First-principles data

DFT-HSE06 gives oxygen-site sulfur (S(O)) in ordered Hf0.5Zr0.5O2 (Pc) (on the O site with 2 Hf + 1 Zr neighbours at a mean 2.11 Å, net spin 0 μB at charge +4 and 1 μB at charge +3, in a metastable form at charge +4) (remark: it has rearranged away from the named sites; one charge is never the lowest (negative U); the host also self-traps holes; such barriers missed their lab check, and real ones can be far lower) a classical capture barrier from the configuration-coordinate curves (hole capture at charge +3) of 0.01 eV and a Marcus capture barrier (hole capture at charge +3) of 0.00 eV.
HISS gives a pair made of the oxygen self-interstitial and indium-site tungsten (O(i)–W(In)) in indium gallium zinc oxide InGaZnO4 (P2/m) (with its cations ordered, on the In site with 6 O neighbours at a mean 2.19 Å, net spin 1 μB at charge +2 and 0 μB at charge +1, in a metastable form at charge +1) (remark: one charge is never the lowest (negative U); from an extrapolated curve; such barriers missed their lab check, and real ones can be far lower) a classical capture barrier from the configuration-coordinate curves (hole capture at charge +1) of 0.00 eV.
HISS predicts that a pair made of a missing oxygen atom and gallium-site beryllium (v(O)–Be(Ga)) in β-Ga2O3 (C2/m) (on the Ga site with 6 O neighbours at a mean 2.00 Å and the O site with 3 Ga neighbours at a mean 1.87 Å, net spin 1 μB at charge 0 and 0 μB at charge -1, in a metastable form at charge 0) (remark: one charge is never the lowest (negative U); such barriers missed their lab check, and real ones can be far lower) has a classical capture barrier from the configuration-coordinate curves (electron capture at charge 0) of 0.09 eV and a Marcus capture barrier (electron capture at charge 0) of 0.11 eV.
DFT-r2SCAN predicts that Bi on Al's site in α-Al2O3 (R-3c) (net spin 0 μB at charge 0 and 1 μB at charge -1) (remark: from an extrapolated curve; such barriers missed their lab check, and real ones can be far lower) has a classical capture barrier from the configuration-coordinate curves (electron capture at charge 0) of 0.07 eV and a Marcus capture barrier (electron capture at charge 0) of 0.07 eV.
HISS predicts that carbon-site boron (B(C)) in 3C-SiC (net spin 1 μB at charge 0 and 0 μB at charge -1) (remark: such barriers missed their lab check, and real ones can be far lower) has a classical capture barrier from the configuration-coordinate curves (electron capture at charge 0) of 0.71 eV, a Marcus capture barrier (electron capture at charge 0) of 0.93 eV and a Marcus capture barrier (hole capture at charge -1) of 0.08 eV.
DFT-HSE06 gives a pair made of a missing nitrogen atom and silicon-site titanium (v(N)–Ti(Si)) in β-Si3N4 (on the N site with 3 Si neighbours at a mean 1.74 Å, net spin 1 μB at charge -2 and 2 μB at charge -3) (remark: the spin is unsure; such barriers missed their lab check, and real ones can be far lower) a classical capture barrier from the configuration-coordinate curves (electron capture at charge -2) of 0.07 eV and a Marcus capture barrier (electron capture at charge -2) of 0.07 eV.
DFT-HSE06 gives a pair made of a missing oxygen atom and indium-site titanium (v(O)–Ti(In)) in cubic In2O3 (on the In site with 6 O neighbours at a mean 2.19 Å, net spin 1 μB at charge +2 and 0 μB at charge +1, in a metastable form at charge +1) (remark: a lower state was found; one charge is never the lowest (negative U); the pair isn't bound at some charges; from an extrapolated curve; such barriers missed their lab check, and real ones can be far lower) a classical capture barrier from the configuration-coordinate curves (electron capture at charge +2) of 0.08 eV and a Marcus capture barrier (electron capture at charge +2) of 0.10 eV.
HISS predicts that oxygen-site fluorine (F(O)) in α-BeO (net spin 1 μB at charge -2 and 0 μB at charge -3, in a metastable form at charge -2) (remark: it has rearranged away from the named sites; one charge is never the lowest (negative U); one vibration describes it poorly; such barriers missed their lab check, and real ones can be far lower) has a classical capture barrier from the configuration-coordinate curves (electron capture at charge -2) of 0.05 eV and a Marcus capture barrier (electron capture at charge -2) of 0.02 eV.
DFT-HSE06 predicts that magnesium-site zinc (Zn(Mg)) in magnesium oxide MgO (net spin 1 μB at charge +1 and 0 μB at charge 0) (remark: from an extrapolated curve; such barriers missed their lab check, and real ones can be far lower) has a classical capture barrier from the configuration-coordinate curves (hole capture at charge 0) of 0.16 eV and a Marcus capture barrier (hole capture at charge 0) of 0.17 eV.
DD-r²SCAN gives As on Si's site next to interstitial Si in diamond cubic Si (Fd-3m) (net spin 1 μB at charge +2 and 0 μB at charge +1, in a metastable form at charge +1) (remark: one charge is never the lowest (negative U); it has rearranged away from the named sites; the pair isn't bound at some charges; from an extrapolated curve; such barriers missed their lab check, and real ones can be far lower) a classical capture barrier from the configuration-coordinate curves (hole capture at charge +1) of 0.00 eV.
DFT-r2SCAN gives the phosphorus self-interstitial (P(i)) in gallium phosphide GaP (net spin 0 μB at charge +1 and 1 μB at charge 0, in a metastable form at charge 0) (remark: the carrier changes its orbital on the way; from an extrapolated curve; such barriers missed their lab check, and real ones can be far lower) a classical capture barrier from the configuration-coordinate curves (electron capture at charge +1) of 0.06 eV.
HISS gives oxygen-site nitrogen (N(O)) in zircon-type HfSiO4 (net spin 1 μB at charge +2 and 0 μB at charge +1, in a metastable form at charge +2) (remark: one charge is never the lowest (negative U); the same atoms are lower as another defect; the spin is unsure; such barriers missed their lab check, and real ones can be far lower) a classical capture barrier from the configuration-coordinate curves (hole capture at charge +1) of 0.00 eV and a Marcus capture barrier (hole capture at charge +1) of 0.00 eV.
HISS predicts that the carbon interstitial (C(i)) in monoclinic ZrO2 (net spin 1 μB at charge -1 and 0 μB at charge -2, in a metastable form at charge -2) (remark: one charge is never the lowest (negative U); such barriers missed their lab check, and real ones can be far lower) has a classical capture barrier from the configuration-coordinate curves (electron capture at charge -1) of 0.05 eV and a Marcus capture barrier (electron capture at charge -1) of 0.05 eV.
DFT-r2SCAN predicts that Mn on B's site in cubic BAs (F-43m) (net spin 3 μB at charge +1 and 4 μB at charge 0) (remark: may be a broken-symmetry spin state; such barriers missed their lab check, and real ones can be far lower) has a classical capture barrier from the configuration-coordinate curves (hole capture at charge 0) of 0.00 eV and a Marcus capture barrier (hole capture at charge 0) of 0.00 eV.
DD-r²SCAN predicts that oxygen-site nitrogen (N(O)) in A-type La2O3 (net spin 0 μB at charge +1 and 1 μB at charge 0, in a metastable form at charge 0) (remark: one charge is never the lowest (negative U); from an extrapolated curve; such barriers missed their lab check, and real ones can be far lower) has a classical capture barrier from the configuration-coordinate curves (electron capture at charge +1) of 0.00 eV.
DFT-HSE06 predicts that the fluorine self-interstitial (F(i)) in alpha-CaF2 (net spin 1 μB at charge 0 and 0 μB at charge -1) (remark: such barriers missed their lab check, and real ones can be far lower) has a classical capture barrier from the configuration-coordinate curves (electron capture at charge 0) of 1.57 eV.
DFT-HSE06 gives aluminum-site molybdenum (Mo(Al)) in aluminum nitride AlN (net spin 3 μB at charge 0 and 4 μB at charge -1, in a metastable form at charge 0) (remark: such barriers missed their lab check, and real ones can be far lower) a classical capture barrier from the configuration-coordinate curves (electron capture at charge 0) of 0.14 eV and a Marcus capture barrier (electron capture at charge 0) of 0.12 eV.
HISS predicts that tungsten-site rhenium (Re(W)) in 2H-WSe2 (P63/mmc) (net spin 0 μB at charge +1 and 1 μB at charge 0) (remark: the carrier changes its orbital on the way; from an extrapolated curve; such barriers missed their lab check, and real ones can be far lower) has a classical capture barrier from the configuration-coordinate curves (electron capture at charge +1) of 0.08 eV.
DFT-r2SCAN predicts that titanium-site zinc (Zn(Ti)) in anatase TiO2 (I41/amd) (net spin 1 μB at charge +1 and 0 μB at charge 0) (remark: the same atoms are lower as another defect; the host also self-traps holes; from an extrapolated curve; such barriers missed their lab check, and real ones can be far lower) has a classical capture barrier from the configuration-coordinate curves (hole capture at charge 0) of 0.15 eV and a Marcus capture barrier (hole capture at charge 0) of 0.17 eV.
HISS gives a pair made of the fluorine interstitial and a missing gallium atom (F(i)–v(Ga)) in gallium nitride GaN (net spin 1 μB at charge -1 and 0 μB at charge -2) (remark: from an extrapolated curve; such barriers missed their lab check, and real ones can be far lower) a classical capture barrier from the configuration-coordinate curves (hole capture at charge -2) of 1.10 eV.
DFT-HSE06 gives silicon-site copper (Cu(Si)) in zincblende Si0.5Ge0.5 (F-43m) (an ordered alloy, net spin 1 μB at charge -2 and 0 μB at charge -3) (remark: such barriers missed their lab check, and real ones can be far lower) a classical capture barrier from the configuration-coordinate curves (electron capture at charge -2) of 0.01 eV, a Marcus capture barrier (electron capture at charge -2) of 0.01 eV and a Marcus capture barrier (hole capture at charge -3) of 1.85 eV.
HISS predicts that a pair made of the hydrogen interstitial and aluminum on a lattice site (H(i)–Al(C)) in cubic diamond (C) (net spin 1 μB at charge -1 and 0 μB at charge -2) (remark: the pair isn't bound at some charges; such barriers missed their lab check, and real ones can be far lower) has a classical capture barrier from the configuration-coordinate curves (electron capture at charge -1) of 0.09 eV and a Marcus capture barrier (electron capture at charge -1) of 0.12 eV.
DFT-r2SCAN gives a pair made of silicon-site tin and oxygen-site sulfur (Sn(Si)–S(O)) in alpha-quartz SiO2 (net spin 1 μB at charge +3 and 0 μB at charge +2, in a metastable form at charge +2) (remark: it has rearranged away from the named sites; one charge is never the lowest (negative U); an unsure charge correction; such barriers missed their lab check, and real ones can be far lower) a classical capture barrier from the configuration-coordinate curves (hole capture at charge +2) of 0.07 eV and a Marcus capture barrier (hole capture at charge +2) of 0.07 eV.
DFT-HSE06 predicts that indium-site silver (Ag(In)) in indium phosphide InP (net spin 2 μB at charge 0 and 1 μB at charge -1) (remark: from an extrapolated curve; such barriers missed their lab check, and real ones can be far lower) has a classical capture barrier from the configuration-coordinate curves (electron capture at charge 0) of 1.44 eV and a classical capture barrier from the configuration-coordinate curves (hole capture at charge -1) of 0.15 eV.